Calculated properties

| formula | space group | method | lowest optical phonon at the zone centre (negative if imaginary) [cm⁻¹] |
|---|---|---|---|
| MgZn4S4Te | R3m, #160 | DFT (PBEsol) | 32.87 |
| MnS2O6F2 | P-3 | rVV10 | 85.23 |
| ScHfIrPd | F-43m, #216 | DFT (PBEsol) | 92.06 |
| Mg5NiZn4 | P4/mmm, #123 | PET-OMat-S (machine-learned potential) | 59.77 |
| Sc4ZrZn | P4/mmm | DFT (PBEsol) | 71.18 |
| PdAu4Ag4 | I4/mmm, #139 | PET-MAD-S 1.6 (machine-learned potential) | 69.39 |
| Y3ScAl4 | P4/mmm, #123 | DFT (PBEsol) | 90.02 |
| Hg3Zn2SeTe4 | Imm2, #44 | DFT (PBEsol) | 18.85 |
| Ru3PtGeSi3 | P4mm, #99 | DFT (PBEsol) | 61.87 |
| NbVCo2 | P4/mmm, #123 | PET-OMat-S (machine-learned potential) | 129.8 |
| TiNb2Mo3 | Amm2 | DFT (PBEsol) | 142.3 |
| InGa2P2Sb | Imm2, #44 | DFT (PBEsol) | 42.29 |
| ZrNb3CN3 | P3m1, #156 | PET-OMat-S (machine-learned potential) | 109.6 |
| CaLaPTe | R3m, #160 | DFT (PBEsol) | 95.74 |
| Ag2CdSiSSe3 | Cm, #8 | PET-OMat-S (machine-learned potential) | 31.15 |
| Cs2KRhCl6 | Fm-3m, #225 | DFT (PBEsol) | 21.23 |